Simulation summary

Compound; Case; Theory; Remark; Result
gas-phase reaction MoF6 + Si(NH2)4 → Mo(NHSi(NH2)3)F5 + HF; "second reactant: a molecular model of an amino group; surface modeled: silicon nitride"; r2SCAN-D4//ωB97X-D3(BJ); "not checked against measurements; the new group bends back onto the metal, which a surface may not allow"; H(products) − H(reactants) at 298 K 14.0 kJ/mol
gas-phase conversion of SiBr4 to SiBr3SCH3 via protonolysis by CH3SH with release of HBr; -; ωB97M-V//ωB97X-D3(BJ); -; "H(products) − H(reactants) at 298 K 14.5 kJ/mol; free enthalpy of reaction ΔrG at 100 °C and 1 bar 15.7 kJ/mol; free enthalpy of reaction ΔrG at 200 °C and 1 bar 16.2 kJ/mol; free enthalpy of reaction ΔrG at 300 °C and 1 bar 16.6 kJ/mol; free enthalpy of reaction ΔrG at 400 °C and 1 bar 16.9 kJ/mol"
gas-phase conversion of Ta(OH)2F3 to Ta(OH)3F2 via protonolysis by H2O with release of HF; -; CCSD(T)//ωB97X-D3(BJ); the same calculation in ωB97M-V missed its lab check on transition metals' reaction enthalpies; H(products) − H(reactants) at 298 K 34.4 kJ/mol
gas-phase reaction between Ta(CH3)3Cl2 and SiHCl yielding the insertion product Ta(SiHCl2)(CH3)3Cl; -; PBE0-D3(BJ)//ωB97X-D3(BJ); the same calculation in ωB97M-V missed its lab check on transition metals' reaction enthalpies; H(products) − H(reactants) at 298 K -139.6 kJ/mol
gas-phase conversion of NbF5 to NbBrF4 via protonolysis by HBr with release of HF; -; PBE0-D3(BJ)//ωB97X-D3(BJ); the same calculation in ωB97M-V missed its lab check on transition metals' reaction enthalpies; H(products) − H(reactants) at 298 K 25.5 kJ/mol
the gas-phase ligand exchange RuCl4 + GeH4 → RuHCl3 + GeH3Cl; -; ωB97M-V//ωB97X-D3(BJ); "not checked against measurements; a ground state's spin is unsure"; "H(products) − H(reactants) at 298 K -52.1 kJ/mol; free enthalpy of reaction ΔrG at 100 °C and 1 bar -61.4 kJ/mol; free enthalpy of reaction ΔrG at 200 °C and 1 bar -64.4 kJ/mol; free enthalpy of reaction ΔrG at 300 °C and 1 bar -67.5 kJ/mol; free enthalpy of reaction ΔrG at 400 °C and 1 bar -70.6 kJ/mol"
the gas-phase abstraction Rh(EtCp)(CO)2 + F → Rh(cyclo[C(CHCH3)CHCHCHCH])(CO)2 + HF; -; ωB97M-V//ωB97X-D3(BJ); this method missed its lab check on transition metals' reaction enthalpies; "H(products) − H(reactants) at 298 K -191.1 kJ/mol; free enthalpy of reaction ΔrG at 100 °C and 1 bar -200.4 kJ/mol; free enthalpy of reaction ΔrG at 200 °C and 1 bar -202.9 kJ/mol; free enthalpy of reaction ΔrG at 300 °C and 1 bar -205.5 kJ/mol; free enthalpy of reaction ΔrG at 400 °C and 1 bar -208.0 kJ/mol"
gas-phase oxidative addition of SiH2Cl2 to CoCl2 to form CoH(SiHCl2)Cl2; -; r2SCAN-D4//ωB97X-D3(BJ); "the same calculation in ωB97M-V missed its lab check on transition metals' reaction enthalpies; a species has a lower, rearranged form"; H(products) − H(reactants) at 298 K 164.6 kJ/mol